We ran GGA-PBEsol on Cd2Au2Ba3As4 (space group P-3m1) and found that its calculated energy band gap is 0.00 eV.
When BeNa2GeS4 (space group I-4) is calculated with r2SCANh, the calculated energy band gap is 3.98 eV.
We ran HSE12 on Al2In2N3As (space group Cmm2) (at a pressure of 1.5 GPa) and found that its calculated energy band gap is 0.18 eV.
When Al3Ni2Ti (space group P-3m1) is calculated with HSE, the calculated energy band gap is 0.00 eV.
We ran LDA (VWN) on InTi3N (space group Pm-3m) and found that its calculated energy band gap is 0.00 eV.
We ran GGA-PBEsol on Al3Co4Ti (space group I4/mmm) and found that its calculated energy band gap is 0.00 eV.
When Zn3Mg2S3Te2 (space group R3m) ([1-100] axis strained uniaxially by +1%) is calculated with CAM-B3LYP (remark: doubtful: the k-mesh, or the interpolation on it, may be too coarse), the calculated energy band gap is 4.87 eV.
We ran PBEsol+SOC on Fe3S4 (space group Fd-3m) (remark: doubtful) and found that its calculated energy band gap is 0.00 eV.